DFT results

β-Ga$_{2}$O$_{3}$, Ca–Be defect pair (Ca$_{Ga}$–Be$_{Ga}$), charge -1, spin 1/2, on the Ga site with 4 O at a mean 1.84 Å and the Ga site with 6 O at a mean 2.00 Å, about C1 symmetry, nucleus: Ca with 6 O at 2.15 to 2.35 Å, part of the defect, 2.33 Å from the atom with the most spin by PBEsol on HSE06 geometries => eQV_zz/h for ⁴³Ca -3.64 MHz, spin density integrated over the atom's Voronoi cell 0.000 electrons
alpha-Al2O3 (R-3c), Ca on Al's site next to interstitial H, charge +2, spin 1, about C1 symmetry, nucleus: Ca with 6 O at 2.08 to 2.42 Å, part of the defect, 4.11 Å from the atom with the most spin by r²SCAN on HSE06 geometries => eQV_zz/h for ⁴³Ca 4.84 MHz, spin density integrated over the atom's Voronoi cell 0.028 electrons
wurtzite GaN (P6$_{3}$mc), S–Ca defect pair (S$_{N}$–Ca$_{Ga}$), charge +1, spin 1/2, about Cs symmetry, nucleus: Ca with 4 N at 2.18 to 2.53 Å and 1 S at 2.53 Å, part of the defect, 2.22 Å from the atom with the most spin by DD-PBE0 on HSE06 geometries => eQV_zz/h for ⁴³Ca 3.60 MHz, spin density integrated over the atom's Voronoi cell 0.039 electrons